DFT results

When CdTlFBr₂ (P2₁/m) is calculated with rVV10, the GH is 7.95 GPa, the polycrystalline Young's modulus (Hill) is 21.11 GPa and the Voigt-Reuss-Hill Poisson ratio ν_VRH is 0.328.
We ran Stillinger-Weber (force field) on Zn₃HgCd₂Se₆ (P3m1) and found that its GH is 27.23 GPa, its polycrystalline Young's modulus (Hill) is 70.92 GPa, its c11 is 108.1 GPa, its c12 is 44.69 GPa, its c13 is 36.01 GPa and its c33 is 91.82 GPa.
We ran PET-OMat-S (machine-learned potential) on CuPdMg₄ (I422) and found that its GH is 22.81 GPa, its polycrystalline Young's modulus (Hill) is 60.46 GPa, its c11 is 78.93 GPa, its c12 is 62.98 GPa, its c13 is 33.60 GPa and its c33 is 100.8 GPa.
We ran PET-OMAD-S (machine-learned potential) on AlGa₄As₅ (I-4) and found that its GH is 37.08 GPa, its polycrystalline Young's modulus (Hill) is 93.30 GPa, its Voigt-Reuss-Hill Poisson ratio ν_VRH is 0.258, its Vickers hardness HV from an empirical formula is 5.599 GPa, its speed of sound (longitudinal, polycrystalline) is 4.788 km s⁻¹ and its transverse sound velocity vt of the polycrystalline aggregate is 2.733 km s⁻¹.
When La2CN2O2 (P-3m1) is calculated with GGA-PBEsol, the GH is 23.39 GPa, the polycrystalline Young's modulus (Hill) is 65.37 GPa, the c11 is 162.6 GPa, the c12 is 77.66 GPa and the c13 is 76.11 GPa.
We ran GGA-PBEsol on Al7P2As4Sb (R3m) and found that its GH is 39.00 GPa, its polycrystalline Young's modulus (Hill) is 99.13 GPa, its c11 is 131.3 GPa, its c12 is 45.76 GPa and its c13 is 38.32 GPa.
When SnHgCuAgS₄ (I-4) is calculated with PET-OMat-S (machine-learned potential), the GH is 18.36 GPa, the polycrystalline Young's modulus (Hill) is 49.66 GPa, the c11 is 70.81 GPa, the c12 is 50.70 GPa, the c13 is 47.98 GPa and the c33 is 68.86 GPa.
We ran SevenNet-0 (machine-learned potential) on ScAl₂YO₆ (P1) and found that its GH is 54.58 GPa, its polycrystalline Young's modulus (Hill) is 144.9 GPa, its Voigt-Reuss-Hill Poisson ratio ν_VRH is 0.327, its speed of sound (longitudinal, polycrystalline) is 7.193 km s⁻¹, its transverse sound velocity vt of the polycrystalline aggregate is 3.647 km s⁻¹ and its elastic Debye temperature θD is 539.4 K.